According to r2SCAN+rVV10 on rescaled r2SCAN geometries, the Cl(i) defect in intermetallic Al3Sc [Pm-3m, No. 221] (another low-energy site, Cl with 3 Al and 1 Sc neighbors, 1.67 Å from the nearest ideal Al lattice position) (remark: not checked against measurements) has a relative energy (above r2SCAN's most stable site, which has Cl next to 4 Al and 2 Sc, host Al displaced off the lattice sites; without zero-point energy) of 0.05 eV.